Calculated properties

formula	symmetry	functional	hydrostatic piezoelectric coefficient d_h [pC/N]	minimum principal piezoelectric strain coefficient for a field along the polar axis [pC/N]	maximum shear piezoelectric coefficient [pC/N]	maximum thickness-shear electromechanical coupling coefficient k² [%]
mercury zinc telluride (HgZn₃Te₄)	Pmn2₁, orthorhombic	r2SCAN+rVV10	1.0	0.1	2.3	0.1
indium aluminum nitride (InAlN₂)	Pna2₁, orthorhombic	DFT (r2SCAN)	0.0	-2.8	7.4	5.6
ZnGa₂GeN₄	Pmn2₁, orthorhombic	DFT (r2SCAN)	0.3	-1.4	3.7	1.9
β-Li3PO4	Pmn21	DFT (r2SCAN)	0.2	-3.34	8.2	6.7